First-principles data

Si dangling bond (backed by three C) with N in place of the Si near the interface of Al2O3 on 4H-SiC(0001), d = 0.9 Å into 4H-SiC, interface 1: Al$_2$O$_3$/Si-face 4H-SiC(0001) by HSE06 (remark: one site in one model) → net spin polarization N↑ − N↓ in charge state +2 0.00 Bohr magnetons, N–C bond length, the shortest bond of the N atom, in charge state +2 1.429 Å, IAO atomic charge of N for the defect in charge state +2 0.11 e
defect complex V_O + 2 F near the heterointerface of an amorphous SiO$_2$ film on amorphous InGaZnO$_4$, z = 0.7 Å into amorphous InGaZnO$_4$, with z = 0 at interface 2 by HSE06 (remark: one site in one model) → net spin polarization N↑ − N↓ in charge state 0 0.00 Bohr magnetons